Calculated properties

* α-GeMg$_2$O$_4$, copper atom occupying a magnesium lattice site (Cu$_{\mathrm{Mg}}$): the study of a defect (r²SCAN, against HSE06's band edges) defect formation energy E$_f$ (E$_F$ at midgap, most favorable chemical potentials) 0.61 eV
* zinc-blende BeS in F-43m, As on S's site: the study of a defect (r²SCAN, against HSE06's band edges) defect formation energy E$_f$ (E$_F$ at midgap, most favorable chemical potentials) 1.27 eV
* Ca$_3$P$_4$Si$_2$ in P2$_1$/c, No. 14, antisite silicon on the phosphorus sublattice (Si$_{\mathrm{P}}$): the study of a defect (r²SCAN, against HSE06's band edges) defect formation energy E$_f$ (E$_F$ at midgap, most favorable chemical potentials) 0.95 eV
* Ag$_2$AsCuO$_4$ in P1, No. 1, lithium interstitial (Li$_{\mathrm{i}}$): the study of a defect (r²SCAN, against HSE06's band edges) defect formation energy E$_f$ (E$_F$ at midgap, most favorable chemical potentials) 1.20 eV, formation energy of the interstitial with the Fermi level at midgap, referenced to the pure element -2.43 eV
* CdZnS2 in P-4m2, P on S's site: the study of a defect (r²SCAN, against HSE06's band edges, with one trapped carrier's self-interaction removed) defect formation energy E$_f$ (E$_F$ at midgap, most favorable chemical potentials) 1.00 eV
* Hf$_2$La$_2$O$_7$ pyrochlore, selenium interstitial (Se$_{\mathrm{i}}$): the study of a defect (r²SCAN, against HSE06's band edges) defect formation energy E$_f$ (E$_F$ at midgap, most favorable chemical potentials) 4.88 eV, formation energy of the interstitial with the Fermi level at midgap, referenced to the pure element 4.88 eV
* Ca7V3N9 in P21/m, Ti on V's site: the study of a defect (r²SCAN, against HSE06's band edges, with one trapped carrier's self-interaction removed) defect formation energy E$_f$ (E$_F$ at midgap, most favorable chemical potentials) -0.55 eV
* Bi3SbTe6 in R-3m, interstitial Cu: the study of a defect (r²SCAN+rVV10, against HSE06's band edges) defect formation energy E$_f$ (E$_F$ at midgap, most favorable chemical potentials) 0.53 eV, formation energy of the interstitial with the Fermi level at midgap, referenced to the pure element 0.53 eV
* MoO$_6$Sr$_3$ in R$\bar{3}$, No. 148, sodium interstitial (Na$_{\mathrm{i}}$): the study of a defect (r²SCAN, against HSE06's band edges, with one trapped carrier's self-interaction removed) defect formation energy E$_f$ (E$_F$ at midgap, most favorable chemical potentials) -0.21 eV, E$_f$(Na_i) at E$_F$ = E$_{VBM}$ + E$_g$/2 with μ_Na at its elemental value -1.34 eV
* ordered Ba$_{0.25}$Sr$_{0.75}$O in Pm$\bar{3}$m, No. 221, sodium atom occupying a strontium lattice site (Na$_{\mathrm{Sr}}$): the study of a defect (r²SCAN, against HSE06's band edges, with one trapped carrier's self-interaction removed) defect formation energy E$_f$ (E$_F$ at midgap, most favorable chemical potentials) -0.96 eV, mid-gap defect formation energy minimised over sites and allowed chemical potentials -0.96 eV
* MgZnSn2As4 in I-4, interstitial H: the study of a defect (r²SCAN+rVV10, against HSE06's band edges) defect formation energy E$_f$ (E$_F$ at midgap, most favorable chemical potentials) 1.43 eV
* CdMg$_2$S$_2$Se in Cmc2$_1$, No. 36, hydrogen interstitial (H$_{\mathrm{i}}$): the study of a defect (r²SCAN+rVV10, against HSE06's band edges) defect formation energy E$_f$ (E$_F$ at midgap, most favorable chemical potentials) 1.69 eV
* 2H-WS2 in P63/mmc, Nb on W's site: the study of a defect (r²SCAN+rVV10, against HSE06's band edges) defect formation energy E$_f$ (E$_F$ at midgap, most favorable chemical potentials) -0.47 eV
* CuBe2GaTe4 in I-4, Zn on Ga's site: the study of a defect (r²SCAN, against HSE06's band edges) defect formation energy E$_f$ (E$_F$ at midgap, most favorable chemical potentials) -0.13 eV
* Al$_2$O$_5$Sn in Cmcm, No. 63, indium atom occupying a tin lattice site (In$_{\mathrm{Sn}}$): the study of a defect (r²SCAN, against HSE06's band edges, with one trapped carrier's self-interaction removed) defect formation energy E$_f$ (E$_F$ at midgap, most favorable chemical potentials) 0.72 eV
* GaN, nickel atom occupying a gallium lattice site (Ni$_{\mathrm{Ga}}$): the study of a defect (r²SCAN, against HSE06's band edges) defect formation energy E$_f$ (E$_F$ at midgap, most favorable chemical potentials) 3.26 eV